{"formula": "K2VCl4F2", "sg": "C2/m", "xc": "r2SCAN+rVV10", "enthalpy of formation [eV atom⁻¹]": -2.4}